Computed values

When Ti3S4 (P-3m1, trigonal) is calculated with r2SCAN+rVV10 (remark: the magnetic order is undecided), the maximum local magnetic moment is 0.56 μB, the spontaneous magnetization is 0.00 T, the magnitude of the spin polarisation P at the Fermi energy is 0.00 % and the ferromagnetic stabilization energy relative to the lowest competing magnetic order is -4 meV per magnetic atom.